DFT results

gamma′-TaCo₃ (under biaxial strain of +1.5% in the (001) plane, other dimensions fixed) was studied in GGA-PBEsol, where its density of states within about 0.2 eV of the Fermi energy equals 1.033 states/eV per atom, its average v_F equals 2.437 10⁵ m/s, its E_strained − E_unstrained equals 9.712 meV/atom and its mean in-plane stress σ_∥ (positive = tensile) equals 8.559 GPa.
iron monosilicide (Pm3̄m, cubic) (external pressure of 9 GPa) was studied in HSE06 hybrid DFT, where its V/N equals 9.7 Å^3/atom.
Within HSE03, LaPdGaN (P4/nmm) is found to have a V/N of 17.6 Å^3/atom.
Ba2SnGe (Amm2) was studied in GGA-PBEsol, where its V/N equals 34.9 Å^3/atom.